Calculated properties

According to LDA, orthorhombic HLiTe (space group Ama2, orthorhombic) has a total (electronic + ionic) dielectric constant of 5.9.